Computed values

Within HSE06, LiLaTi2O6 [C2/m] is found to have a calculated E_gap of 4.53 eV.
Within r2SCAN, LuGa2 [P6/mmm] is found to have a calculated E_gap of 0.00 eV.
Within r2SCAN, In2Ga3 [I4mm] is found to have a calculated E_gap of 0.00 eV.
Na7TaAs4 [P-43m] was studied in r2SCAN+rVV10, where its calculated E_gap equals 1.34 eV.
TlSeH [P21/m] was studied in G0W0 with spin-orbit coupling, where its calculated E_gap equals 1.70 eV.
Within r2SCAN, LiIr2Be [P-6m2] is found to have a calculated E_gap of 0.00 eV.
Sr2SeS [R-3m] was studied in HSE06, where its calculated E_gap equals 3.19 eV.
Within DD-r2SCANH with spin-orbit coupling, CsKLa2O4 [Pm] is found to have a calculated E_gap of 6.00 eV.
Within DD-RSH-CAM with spin-orbit coupling, Li2CdGeO4 [I-42m] is found to have a calculated E_gap of 5.68 eV.
CuBe3BS5 [C2221] was studied in HSE06, where its calculated E_gap equals 3.33 eV.
CaMg(TeO3)2 [P21/c] was studied in r2SCAN, where its calculated E_gap equals 3.90 eV.
Rb2BiH [Pnma] was studied in G0W0 with spin-orbit coupling, where its calculated E_gap equals 1.71 eV.
Within DD-r2SCANH with spin-orbit coupling, zinc-blende ZnS [F-43m] is found to have a calculated E_gap of 3.81 eV. When it is measured, the band gap is 3.6 eV (sphalerite).
Within HSE06, Ca3(BH4)3As [P-43m] is found to have a calculated E_gap of 2.36 eV.
Ti2Nb [P-3m1] was studied in r2SCAN, where its calculated E_gap equals 0.00 eV. Experiment gives Ti2Nb (phase not stated) a band gap of 0 eV (a metal, no gap).
Within HSE06, orthorhombic KCdF3 [Pnma] is found to have a calculated E_gap of 5.42 eV.
NaSr2SbS4 [Cm] was studied in r2SCAN+rVV10, where its calculated E_gap equals 1.53 eV.
Within r2SCAN, BiAsO4 [Pmn21] is found to have a calculated E_gap of 3.69 eV.
Within r2SCAN+rVV10, RbIn3Ga2Te8 [C2/m] is found to have a calculated E_gap of 0.50 eV.
Within HSE06, GeAsSe [Pnna] is found to have a calculated E_gap of 2.27 eV.
Within HSE06, Cs2CuSbCl6 [Fm-3m] is found to have a calculated E_gap of 1.85 eV. Experimentally, Cs2CuSbCl6 (double perovskite, Fm-3m) has an optical gap of 1.5 eV (film, 298 K, direct, UV-Vis Tauc plot).
Within HSE06, CsVI3 [Pm-3m] is found to have a calculated E_gap of 3.25 eV.
Bi2HgSe2Cl4 [C2/m] was studied in DD-RSH-CAM with spin-orbit coupling, where its calculated E_gap equals 2.75 eV.
Within HSE06, TlBa2TaO6 [Fm-3m] is found to have a calculated E_gap of 4.05 eV.